Computed values

At the HISS level, monoclinic Au7 Bi2 Cd1 Pd8 (#8) (remark: doubtful: it includes the strain energy of another functional's geometry) shows an energy relative to the composition-weighted average of Pd4Au4Bi and Pd4Cd4Bi in their I4/mmm forms of -18.26 meV atom⁻¹.